Calculated properties

Q: What does DFT-LDA give for NbMo (#227) (remark: doubtful)?
A: The density of states within about 0.2 eV of the Fermi energy is 0.657 states/eV per atom and the ⟨vF⟩ is 7.353 10⁵ m/s.

Task: estimate the HSE result for Au3Ca2Si (#25) (at the lattice parameters of Sr2Au3Si).
Answer: density of states within about 0.2 eV of the Fermi energy 0.361 states/eV per atom

Q: What does GGA-PBEsol give for Pt2Co3Fe (#10)?
A: The density of states within about 0.2 eV of the Fermi energy is 1.101 states/eV per atom, the spin polarization near EF is -56.91 %, the Hill-averaged shear modulus GH is 103.4 GPa, the VRH Young's modulus is 270.6 GPa, the highest spin magnetic moment among all atomic sites is 2.764 μ_B and the Voigt-Reuss-Hill Poisson ratio ν_VRH is 0.308.

Task: estimate the r²SCAN result for ScRhGa (P-6m2).
Answer: density of states within about 0.2 eV of the Fermi energy 0.578 states/eV per atom, ⟨vF⟩ 4.867 10⁵ m/s, polarization-averaged intraband plasma energy 4.898 eV, ab-plane unscreened plasma frequency 5.615 eV, c-axis unscreened plasma energy 2.983 eV and directionally averaged resistivity–mean free path product 11.58 10⁻¹⁶ Ω m²

Task: estimate the BEEF-vdW result for alpha-IrV (#65).
Answer: density of states within about 0.2 eV of the Fermi energy 0.634 states/eV per atom and ⟨vF⟩ 2.842 10⁵ m/s

Q: What does r2SCAN+rVV10 give for VHf2Si2Ge (#65) (at the lattice parameters of Ti2VSi2Ge)?
A: The density of states within about 0.2 eV of the Fermi energy is 0.477 states/eV per atom.

Q: What does N12 give for Sn3SiGe4 (Amm2)?
A: The density of states within about 0.2 eV of the Fermi energy is 0.076 states/eV per atom.

Q: What does DFT-LDA give for AlNi5 (#65)?
A: The density of states within about 0.2 eV of the Fermi energy is 1.200 states/eV per atom, the spin polarization near EF is -42.00 % and the highest spin magnetic moment among all atomic sites is 0.255 μ_B.

Q: What does HSE give for LaCaSe2 (#166)?
A: The density of states within about 0.2 eV of the Fermi energy is 0.345 states/eV per atom and the ⟨vF⟩ is 6.560 10⁵ m/s.

Q: What does DFT-LDA give for Al4CuCo (#166) (at the lattice parameters of PtCuAl4)?
A: The density of states within about 0.2 eV of the Fermi energy is 0.503 states/eV per atom.

Task: estimate the AM05 result for TaSrN2 (#166).
Answer: density of states within about 0.2 eV of the Fermi energy 0.345 states/eV per atom and ⟨vF⟩ 5.754 10⁵ m/s

Task: estimate the r²SCAN result for BaPt2As2 (I4/mmm).
Answer: density of states within about 0.2 eV of the Fermi energy 0.428 states/eV per atom, polarization-averaged intraband plasma energy 5.072 eV, ab-plane unscreened plasma frequency 5.616 eV, directionally averaged resistivity–mean free path product 14.26 10⁻¹⁶ Ω m², (ρλ)_ab 12.14 10⁻¹⁶ Ω m² and ρλ product along [001] 21.93 10⁻¹⁶ Ω m²

Task: estimate the WC result for YPd (Cmcm) (+1.2% uniaxial strain along [010]).
Answer: density of states within about 0.2 eV of the Fermi energy 0.693 states/eV per atom and ⟨vF⟩ 4.713 10⁵ m/s

Q: What does rev-vdW-DF2 give for Nb3S5Te (#8)?
A: The density of states within about 0.2 eV of the Fermi energy is 0.981 states/eV per atom.

Task: estimate the r2SCAN+D3(BJ) result for Ga2Cu2O5 (#160).
Answer: density of states within about 0.2 eV of the Fermi energy 0.276 states/eV per atom, spin polarization near EF -99.96 % and highest spin magnetic moment among all atomic sites 0.661 μ_B

Task: estimate the r²SCAN result for CuLaAg2 (#216).
Answer: density of states within about 0.2 eV of the Fermi energy 0.596 states/eV per atom and ⟨vF⟩ 4.691 10⁵ m/s

Q: What does HISS give for GaZrSc2 (#25)?
A: The density of states within about 0.2 eV of the Fermi energy is 0.470 states/eV per atom and the ⟨vF⟩ is 3.576 10⁵ m/s.

Task: estimate the MS0 result for W2B3 (#44).
Answer: density of states within about 0.2 eV of the Fermi energy 0.256 states/eV per atom

Task: estimate the r²SCAN result for NiBa2Ge (#160).
Answer: density of states within about 0.2 eV of the Fermi energy 0.777 states/eV per atom, ⟨vF⟩ 2.641 10⁵ m/s, polarization-averaged intraband plasma energy 2.365 eV, ab-plane unscreened plasma frequency 2.679 eV, c-axis unscreened plasma energy 1.556 eV and directionally averaged resistivity–mean free path product 39.05 10⁻¹⁶ Ω m²

Task: estimate the HSE result for Cu3Si (Pm-3m) (on the lattice of Cu3Ge) (remark: doubtful: the k-mesh, or the interpolation on it, may be too coarse).
Answer: density of states within about 0.2 eV of the Fermi energy 0.241 states/eV per atom and ⟨vF⟩ 12.24 10⁵ m/s

Q: What does HSE give for rock-salt TiC (Fm-3m) (+1% uniaxial strain along [110])?
A: The density of states within about 0.2 eV of the Fermi energy is 0.098 states/eV per atom, the strain energy is 1.414 meV atom⁻¹ and the axial stress under uniaxial loading (tensile positive) is 4.745 GPa.

Q: What does DFT-LDA give for Ti3Ag (Pm-3n) (-3% biaxial strain in the (001) plane)?
A: The density of states within about 0.2 eV of the Fermi energy is 1.261 states/eV per atom, the strain energy is 27.18 meV atom⁻¹ and the direction-averaged in-plane stress σip (positive for tension) is -9.725 GPa.

Task: estimate the GGA-PBEsol result for Mo2VTiO6 (#146) (remark: doubtful: it relaxed to a cell whose proportions differ from the given one's by over 8%).
Answer: density of states within about 0.2 eV of the Fermi energy 0.516 states/eV per atom, spin polarization near EF -41.43 % and highest spin magnetic moment among all atomic sites 0.887 μ_B

Q: What does DFT-LDA give for CoRh3 (#221)?
A: The density of states within about 0.2 eV of the Fermi energy is 1.754 states/eV per atom, the ⟨vF⟩ is 3.239 10⁵ m/s, the spin polarization near EF is 13.68 % and the highest spin magnetic moment among all atomic sites is 1.591 μ_B.